## amorphous InGaZnO4, O atom (bonded to 3 In and 1 Zn; 2.75 Å from the defect) at an O vacancy (charge 0; the missing O was bonded to 2 In and 2 Zn; nearest metals In at 1.7 Å, Zn at 1.8 Å, In at 2.4 Å, Ga at 3.0 Å and Zn at 3.5 Å)
LAK on r2SCAN geometries results
remark: such values missed their lab check; a learned potential made the glass; includes a lasting rearrangement of the glass
quadrupole coupling C_Q of ¹⁷O: 3.54 MHz

## free pair of neutral molybdenum and mercury atoms, lowest-lying state found, central collision (b = 0), energy in the centre-of-mass frame
scalar-relativistic PBE0 results
remark: not checked against measurements
distance of closest approach (at 1 eV): 2.328 Å
distance of closest approach (at 3 eV): 2.119 Å
distance of closest approach (at 10 eV): 1.837 Å
distance of closest approach (at 30 eV): 1.545 Å
distance of closest approach (at 100 eV): 1.231 Å
distance of closest approach (at 300 eV): 0.980 Å

## the reaction Ni(Me-amd)2* + H* → Ni(Me-amd)* + HMe-amd* on Al/Ni-terminated NiAl(110), HMe-amd: N,N'-dimethylacetamidine, Me-amd: N,N'-dimethylacetamidinate
optB88-vdW//rev-vdW-DF2 results
remark: the same calculation in rev-vdW-DF2 missed its lab check; the saddle is only one stage's, and another may be higher; DFT didn't follow the whole path
activation barrier from the separately adsorbed reactants: 1.24 eV

## CaCu4Al8 (space group I4/mmm, No. 139), r2SCAN-optimized geometry
HSE06 + Boltzmann transport with a constant relaxation time results
remark: the same calculation in r2SCAN missed its lab check on Hall coefficients for a constant mean free path
ordinary weak-field Hall coefficient at 295 K (negative if electron-like) (field along a): 6.24 ×10⁻¹⁰ m³/C
ordinary weak-field Hall coefficient at 295 K (negative if electron-like) (field along c): 0.827 ×10⁻¹⁰ m³/C
ordinary weak-field Hall coefficient at 295 K (negative if electron-like) (averaged over directions): 4.44 ×10⁻¹⁰ m³/C

## molybdenum interstitial in amorphous SiO2, net charge 0, mean of per-cell minimum-energy sites
r2SCAN+rVV10 on r2SCAN geometries results
remark: not checked against measurements; a learned potential made the glass
solution energy (against bulk Mo): 4.56 eV
solution energy (against a free Mo atom): -1.43 eV

## FSG dielectric (SiOF) with [F] = 7 at.% (Si36F8O68), reaction Si-F + HF → Si-F + HF of one molecule with one Si-F bond, for one representative 1.58 Å bond, attacked Si with Si–F 1.58 Å and Si–O 1.60, 1.60 and 1.61 Å, leaving F bonded to 1 Si
r2SCAN on r2SCAN+rVV10 geometries results
remark: the same calculation in r2SCAN+rVV10 missed its lab check on reaction energies; the glass is a bond-switching model; an exchange, so it measures only a rearrangement of the glass
reaction energy (from the free gas and the empty glass, with the by-product removed to the gas, negative if favourable): 0.00 eV

## SiH2F2 adsorbed on Si-terminated C49-TiSi2(021) (axes a < c < b)
optB88-vdW//rev-vdW-DF2 results
remark: the same calculation in rev-vdW-DF2 missed its lab check; some starts fell apart, so it may be short-lived
adsorption energy (negative if bound): -0.22 eV
formation energy (against HF(g), SiH4(g) and H2(g)): -2.80 eV

## P21/c ZrO2 with 6.25% of the cations replaced by Gd, charge-balanced by O vacancies at 1.56% site concentration, polar-phase (001) in-plane lattice, ε∥ = -3%, this phase in its lowest-energy epitaxial orientation, single quasirandom Zr30Gd2O63 supercell
DFT-LDA results
remark: not checked against measurements; the monoclinic phase is strongly distorted
shortest edge of the pseudocubic cell: 4.891 Å
middle edge of the pseudocubic cell: 5.059 Å
longest edge of the pseudocubic cell: 5.415 Å

## amorphous In-Ga oxide (In:Ga = 3:1), O atom (bonded to 3 In at 2.03 to 2.07 Å), defect-free, quenched sample 3
LAK on r2SCAN geometries results
remark: such values missed their lab check; a learned potential made the glass
quadrupole coupling C_Q of ¹⁷O: 5.14 MHz

## OSG network (SiCOH) of composition Si22C22O33H66 with as many CH3 groups as silicon atoms, reaction Si-O + NH3 → Si-NH2 + H-O of one molecule with one Si-O bond, at a typical Si–O–Si linkage of 148°, breaking bond 1.63 Å, target Si bonded to 3 O and 1 C, leaving O to 2 Si
PBE0-D3(BJ) on r2SCAN+rVV10 geometries results
remark: the same calculation in r2SCAN+rVV10 missed its lab check on reaction energies; the glass is a bond-switching model
reaction energy (from the free gas and the empty glass, negative if favourable): 0.59 eV

## In-substituted wurtzite AlN (8.33% of all cation sites) with substitution limited to every second c-plane cation layer, Al44In4N48 cell at its equilibrium lattice parameters
r2SCAN+rVV10 results
effective coordination number of Al: 4.0
mean bond length of Al: 1.895 Å
effective coordination number of In: 4.0
mean bond length of In: 2.108 Å
effective coordination number of N: 3.9
mean bond length of N: 1.903 Å

## gas-phase dissociation SnMe3(O2CH) → SnMe3 + O2CH
B2GP-PLYP-D3(BJ)//ωB97X-D3(BJ) results
remark: not checked against measurements
bond dissociation energy at 0 K: 4.43 eV

## adsorbed CH2NH on Si-terminated tetragonal MoSi2(112)
optB88-vdW//rev-vdW-DF2 results
remark: the same calculation in rev-vdW-DF2 missed its lab check
adsorption energy (negative if bound): -1.76 eV
formation energy (against CH4(g), NH3(g) and H2(g)): 0.59 eV

## first saddle point along the reaction coordinate for Ga–P cleavage by OH⁻ in water (GaP modeled as a Ga(OH)2(H2O)-PH2 cluster), 6 further explicit waters, etchant at 1 mol/L, hydrolysis; at this point: Ga-P breaks
ωB97M-V/SMD//B3LYP-D4 results
Ga-P Wiberg bond order (bond to the leaving group): 0.15
intrinsic atomic orbital charge on the central Ga: 1.31 e
intrinsic atomic orbital charge on the leaving P: -0.71 e

## the gas-phase dissociative ionization e⁻ + CF3CH2CH3 → CF3CH2CH2 + H⁺ + 2 e⁻, parent molecule: 1,1,1-trifluoropropane
B2GP-PLYP-D3(BJ)//ωB97X-D3(BJ) results
remark: this method's mean absolute error is over its lab check's limit
thermochemical threshold energy at 0 K: 17.84 eV

## a free-standing (100) film of 6 cation layers cut from monoclinic (P21/c) HfO2, with 2 H2O taken up on each face per 27 Å² cell
one-shot HSE06 on r2SCAN+rVV10 orbitals and geometries results
remark: this method missed its lab check; sensitive to the arrangement of H; the k-mesh can miss a band edge
ionisation energy (from the bulk band edge, mean of both faces): 7.90 eV